DFT results

Within HSE, ClNiO₃Sr₂(100) surface in P4/nmm (thickness t = 5.7 Å) (remark: doubtful: it includes the strain energy of another functional's geometry) is found to have a surface energy of 0.84 J/m2.
As₄B₂In₃P(100) surface in Imm2 (thickness t = 3.8 Å) was studied in r²SCAN, where its surface energy equals 0.40 J/m2.
Within r²SCAN+rVV10, Al₅Co₂Ta(100) surface in I4/mmm (thickness t = 9.7 Å) is found to have a surface energy of 2.41 J/m2.
Co₂IrW(010) surface in Cmcm (thickness t = 8.9 Å) was studied in r²SCAN, where its surface energy equals 3.24 J/m2.
Within GGA-PBEsol, ordered Rb₀.₅Na₂.₅As(010) surface in Immm (thickness t = 4.5 Å) is found to have a surface energy of 0.28 J/m2.
The (10-10) surface of CdHgS2 in R-3m (4.7 Å film) was studied in MACE-MPA-0 (machine-learned potential), where its surface energy equals 0.38 J/m2.
The (100) surface of FrCuF3 in I4/mcm (6.6 Å film) was studied in vdW-DF2, where its surface energy equals 0.29 J/m2.
The (100) surface of Si2CGe in C2 (6.9 Å film) was studied in HSE (remark: doubtful: it includes the strain energy of another functional's geometry), where its surface energy equals 1.24 J/m2.
The (001) surface of ScIrAl2 in Cmcm (14.0 Å film) was studied in r²SCAN+SOC, where its surface energy equals 1.71 J/m2.
Co₄Ti₅W(110) surface in P4/mmm (thickness t = 4.3 Å) was studied in GGA-PBEsol, where its surface energy equals 2.19 J/m2.
Within GGA-PBEsol, GaPd₂SiSr(100) surface in P4/nmm (thickness t = 8.6 Å) is found to have a surface energy of 1.07 J/m2.
Within GGA-PBEsol, AuCu₂Zn(110) surface in Pmmm (thickness t = 13.1 Å) is found to have a surface energy of 1.23 J/m2.
Al₂CuGaIr₂Ti₃(010) surface in Amm2 (thickness t = 6.2 Å) was studied in HSE12s (remark: doubtful: it includes the strain energy of another functional's geometry), where its surface energy equals 2.58 J/m2.
BiCuSr(112̄0) surface in R3m (thickness t = 4.6 Å) was studied in r²SCAN+SOC (remark: doubtful: it includes the strain energy of another functional's geometry), where its surface energy equals 0.57 J/m2.
Within r²SCAN, IrRhTa(101̄0) surface in P6₃/mmc (thickness t = 15.2 Å) is found to have a surface energy of 2.51 J/m2.
Within HSE, the (101) surface of CaCu8As4 in I4/m (10.7 Å film) (remark: doubtful: it includes the strain energy of another functional's geometry) is found to have a surface energy of 0.96 J/m2.
Cu₅Ta(110) surface in P4/mmm (thickness t = 7.7 Å) was studied in PET-OMat-S (machine-learned potential), where its surface energy equals 1.74 J/m2.
Within r²SCAN, ordered Ta₃W₀.₅Mo₀.₅(100) surface in I4/mmm (thickness t = 4.6 Å) is found to have a surface energy of 2.80 J/m2.
Within r²SCAN, the (10-10) surface of YPd2Si in P63/mmc (14.7 Å film) is found to have a surface energy of 1.71 J/m2.
Ag₂SrZn(112̄0) surface in R3m (thickness t = 6.8 Å) was studied in GGA-PBEsol (remark: doubtful: the cells may differ in a second way, such as a distortion that only some of them made, so their differences needn't come from the stated change), where its surface energy equals 0.79 J/m2.
Within PET-OMAD-S (machine-learned potential), HfScZn₂(110) surface in Fm3̄m (thickness t = 4.6 Å) is found to have a surface energy of 1.50 J/m2.
KRhTe₂(112̄0) surface in R3m (thickness t = 10.2 Å) was studied in HSE (remark: doubtful: it includes the strain energy of another functional's geometry), where its surface energy equals 0.52 J/m2.
LaRhSn₂(001) surface in Cmcm (thickness t = 6.9 Å) was studied in r²SCAN, where its surface energy equals 1.00 J/m2.
Within GGA-PBEsol, Au₂CNV₄(101̄0) surface in P3̄m1 (thickness t = 12.6 Å) is found to have a surface energy of 2.74 J/m2.
TaW₆(101̄0) surface in R3̄ (thickness t = 6.8 Å) was studied in HSE (remark: doubtful: it includes the strain energy of another functional's geometry), where its surface energy equals 3.94 J/m2.
Within GGA-PBEsol, the (100) surface of Li2AcBS4 in I-42m (12.6 Å film) is found to have a surface energy of 0.74 J/m2.
Within GGA-PBEsol, GaPdRuZn(110) surface in F4̄3m (thickness t = 4.2 Å) is found to have a surface energy of 1.79 J/m2.
GaMgPd(101̄0) surface in P6̄2m (thickness t = 14.9 Å) was studied in r²SCAN+SOC (remark: doubtful: it includes the strain energy of another functional's geometry), where its surface energy equals 1.13 J/m2.
Within vdW-DF3-opt2, the (100) surface of Zr2AgAl2 in P4/mbm (6.6 Å film) (remark: doubtful: it includes the strain energy of another functional's geometry) is found to have a surface energy of 1.98 J/m2.
Within r²SCAN, Ag₄As₂Ba(001) surface in P4₂/mnm (thickness t = 4.3 Å) is found to have a surface energy of 0.57 J/m2.
PdZn₃(100) surface in I4/mmm (thickness t = 3.7 Å) was studied in optB88-vdW (remark: doubtful: it includes the strain energy of another functional's geometry), where its surface energy equals 1.23 J/m2.
The (101) surface of Sr5AgZn4 in P4/mmm (3.7 Å film) was studied in GGA-PBEsol, where its surface energy equals 0.73 J/m2.